According to DFT (r2SCAN), an In atom (bonded to 5 O; to 4 O without the defect; 2.70 Å from the defect) at interstitial H (charge -1; as a hydroxyl; nearest metals Zn at 2.4 Å, Zn at 2.4 Å, Zn at 2.5 Å, In at 2.7 Å and In at 3.0 Å) in amorphous In-Zn oxide (In:Zn = 1:1) (remark: such values missed their lab check, which had only other elements; a learned potential made the glass; it may ionize in a larger cell; metals trap two of the electrons, and in HSE06 such forms are almost never as stable as charge +1) has a quadrupole coupling C_Q of ¹¹⁵In of 148 MHz and a field-gradient asymmetry η of 0.63.

According to r2SCAN+rVV10, the etch step (*O)3ZrF + HF(g) → (*O)2ZrF2···*OH (HF adding across the Zr-O back bond; Zr in place of the reacting Si atom) on single-silanol-terminated (101) surface of α-cristobalite SiO2 with a hydroxyl density of 4.9 nm⁻² (A_cell = 1.63 nm²) has a zero-point correction to the transition-state energy (relative to the separated reactants) of 0.03 eV and a zero-point correction to the reaction energy (from the separated reactants to the product) of 0.11 eV.